{"compound": "clean copper (111) versus OH-terminated amorphous SiO2 (4.1 OH/nm²)", "system": "initial uptake of MoOCl4 with no inhibitor, precursor at 10 Pa", "method": "transition-state theory on rev-vdW-DF2//r²SCAN+rVV10 (no better than guessing on published processes)", "remark": "this method missed its lab check on sticking probabilities; first steps on ideal surfaces, not a film's selectivity; one patch of a glass that a learned potential made; the limits are for a further step that takes 1 s or no time; the slab has a lower form; this approach missed its lab check on selectivity; uptake on Cu(111) may be too high", "minimum log10 ratio of the uptake rate on Cu(111) to that on SiO2 at 550 °C": -0.3, "log10(uptake rate on Cu(111) / uptake rate on SiO2) at 550 °C, upper limit": 3.2}